- Ti2RhAl3 in P3m1, No. 156: AM05 formation energy -0.32 eV/atom
- MgK2ZnH2F4 in I4/mmm, No. 139: DFT (LDA) formation energy -2.31 eV/atom
- Ba3Tl2O6 in I4/mmm: DFT-r2SCAN formation energy -1.94 eV/atom
- Mg3Se2Te in Imm2, No. 44: PET-MAD-S 1.6 (machine-learned potential) formation energy -1.33 eV/atom
- Rb2Cs2OBr2 in I4/mmm, No. 139: MACE-MPA-0 (machine-learned potential) formation energy -1.51 eV/atom
- ReRhCoSi in F-43m, No. 216: DFT-r2SCAN formation energy 0.12 eV/atom
- Ba2SCl2 in P-3m1, No. 164: PET-OMat-S+D3(BJ) (machine-learned potential) formation energy -2.57 eV/atom
- Cd7S4TeSe2 in Cm, No. 8: DFT-HSE06 formation energy -0.74 eV/atom